| Compound | Case | Method | Remark | Result |
|---|---|---|---|---|
| NH3(ads) on clean Mo(110) | molecularly adsorbed at 0.89 per nm² | vdW-DF2 | - | shortest bond from adsorbate N to surface Mo 2.39 Å |
| amorphous SiO2 with 4.1 OH per nm² | Si3H8 adsorbed, 1.45 nm² cell, gas at 10 Pa | transition-state theory on ωB97M-V//r2SCAN+rVV10 | not checked against measurements; one patch of a glass that a learned potential made; the slab has a lower form | log10 of the equilibrium fractional coverage by the intact molecule, ignoring reactions (250 °C) -6.8 |